{"formula": "ordered Hf0.75Ti0.25S2", "sg": "P-3m1, no. 164", "xc": "DFT-PBE", "remark": "doubtful: it includes the strain energy of another functional's geometry", "E_f [eV atom⁻¹]": -1.48}
{"formula": "β-copper(I) chloride", "xc": "DFT-PBEsol", "E_f [eV atom⁻¹]": -0.42, "measured": "CuCl (F-43m): formation enthalpy -137 kJ/mol (298 K)"}
{"formula": "ordered Ga0.8Al0.2P", "sg": "I-4, no. 82", "xc": "PET-OMAD-S (machine-learned potential)", "E_f [eV atom⁻¹]": -0.43}
{"formula": "Al4Co", "sg": "I4/m, no. 87", "xc": "DFT (LDA)", "remark": "doubtful: it includes the strain energy of another functional's geometry", "E_f [eV atom⁻¹]": -0.18, "measured": "Al4Co (γ): formation enthalpy -161 kJ/mol, or -0.334 eV/atom"}
{"formula": "FeI2", "sg": "P-3m1", "case": "sheet, 1 layer", "xc": "DFT (LDA)", "remark": "not the ground state; doubtful: it includes the strain energy of another functional's geometry", "E_f [eV atom⁻¹]": -0.34}
{"formula": "ordered WS0.5Se1.5", "sg": "P2/m, no. 10", "case": "two-dimensional (2D) nanosheet, 1-layer", "xc": "PET-OMat-S+D3(BJ) (machine-learned potential)", "E_f [eV atom⁻¹]": -0.55}
{"formula": "BaFe2LaO6", "sg": "Fm-3m, no. 225", "xc": "DFT-r2SCAN", "remark": "doubtful", "E_f [eV atom⁻¹]": -2.47}
{"formula": "MgZn3O4", "sg": "Pm", "xc": "DFT-PBE", "remark": "doubtful: it includes the strain energy of another functional's geometry", "E_f [eV atom⁻¹]": -1.72}
{"formula": "high-temperature barium germanate", "xc": "LAK", "remark": "doubtful: it includes the strain energy of another functional's geometry", "E_f [eV atom⁻¹]": -2.58}
{"formula": "BrCl3I2Ti2", "sg": "Pm, no. 6", "xc": "DFT-r2SCAN", "remark": "doubtful: it includes the strain energy of another functional's geometry", "E_f [eV atom⁻¹]": -1.57}
{"formula": "Br8Co3Zn", "case": "two-dimensional (2D) nanosheet", "xc": "DFT-r2SCAN", "E_f [eV atom⁻¹]": -0.85}
{"formula": "titanium orthosilicate", "sg": "Cmmm, no. 65", "xc": "DFT-PBEsol", "E_f [eV atom⁻¹]": -2.93}
{"formula": "N2Zr3", "sg": "R-3c, no. 167", "xc": "DFT-PBEsol", "E_f [eV atom⁻¹]": -1.62}
{"formula": "ZnTe", "sg": "F-43m", "xc": "PET-OMat-S (machine-learned potential)", "E_f [eV atom⁻¹]": -0.48, "measured": "formation enthalpy -30 kcal/mol (298 K)"}
{"formula": "CaCdZn", "sg": "Ima2, no. 46", "xc": "DFT-PBE", "E_f [eV atom⁻¹]": -0.30}
{"formula": "MoS4Se2W2", "sg": "Cm, no. 8", "case": "two-dimensional (2D) nanosheet, 1-layer", "xc": "r²SCAN+D3(BJ)", "E_f [eV atom⁻¹]": -0.81}